Calculated properties

## SnPtSe4 [P2/m], sheet, 1 layer
r2SCAN+rVV10 results
electron affinity: 4.7 eV

## C2 Sc1 Ta1 [R-3m, rhombohedral], neutral point defect V_Sc, cell size N_atoms = 28
DFT (PBEsol) results
density of states within about 0.4 eV of the Fermi level: 0.303 states/eV per atom

## ordered Na0.5Li0.5H [P4/mmm, tetragonal]
PW91 results
energy of mixing from LiH and NaH in the Fm-3m structure: 68.65 meV/atom

## 1T-TiSe2 [P-3m1, trigonal], atomically thin sheet, thickness of 4 layers
DFT-LDA results
density of states within about 0.2 eV of the Fermi level: 0.308 states/eV per atom

## rhombohedral Bi2Se3 [R-3m, rhombohedral], atomically thin sheet, thickness of 2 layers
PBE+D3(BJ) results
ionization potential: 5.6 eV

## ordered Ge1.5Si1.5N4 [R3, rhombohedral], neutral point defect V_N (next to 3 Si), 28-site supercell, all Δμ = 0 relative to the elemental phases
DFT (PBE) results
remark: doubtful: it includes the strain energy of another functional's geometry
formation energy: 5.1 eV

## O1-LiTiS2 (10-10), 5.9 Å slab
DFT (PBEsol) results
mean distance to the nearest neighbour: 2.403 Å
distance between the film's outermost nuclei: 4.854 Å
shortest distance between two atoms: 2.362 Å

## C3 Ge1 Si4 [P-43m, cubic]
DFT (PBE) results
remark: doubtful
density of states within about 0.4 eV of the Fermi level: 0.115 states/eV per atom

## K4Na2Al2As3P [Cm]
DFT (PBEsol) results
hole mass (harmonic mean over directions): 2.260 m_e

## Ba1 Cd1 F1 Sb1 (100) [P4/nmm, tetragonal], 4.6 Å slab
PET-MAD-S 1.6 (machine-learned potential) results
surface energy: 0.5 J/m2

## Co4 Mo1 Ta1 [F-43m, cubic], point defect Mn_Ta, 1 of 4 replaced
DFT (PBEsol) results
density of states within about 0.4 eV of the Fermi level: 1.537 states/eV per atom
spin polarisation near the Fermi level: -4.81 %
net spin moment of the cell: 2.856 μB
largest spin moment on one atom: 1.955 μB

## ordered Ta0.5Nb0.5N [P3m1, trigonal]
r2SCAN meta-GGA results
formation energy: -1.3 eV/atom